{"formula": "BaSrPbV₂O₈", "sg": "R3m", "xc": "GAM", "volume [Å³ per atom]": 15.9}